Within DFT-PBE, CuIrAl (Pmmm, #47) is found to have a bulk modulus B0 of 145 GPa.
Within rVV10, ordered GeS0.5Se0.5 (Pmc2_1, #26) is found to have a bulk modulus B0 of 30 GPa.
rock-salt CsH was studied in DFT-PBE, where its bulk modulus B0 equals 9 GPa. Experimentally, it has a bulk modulus of 8 GPa (NaCl structure).
Within MACE-MPA-0 (machine-learned potential), Ir5CoSi2Ge (Pm, #6) is found to have a bulk modulus B0 of 262 GPa.
Within MACE-MPA-0 (machine-learned potential), Nb3WNi4Si4 (Pm, #6) is found to have a bulk modulus B0 of 216 GPa.
HgInAl (F-43m, #216) was studied in DFT-PBE, where its bulk modulus B0 equals 41 GPa.
In2Ga2Al3As7 (I-4m2) was studied in PET-OMAD-S (machine-learned potential), where its bulk modulus B0 equals 62 GPa.
antiperovskite Sr3PbO (Pm-3m) was studied in SevenNet-l3i5 (machine-learned potential), where its bulk modulus B0 equals 33 GPa.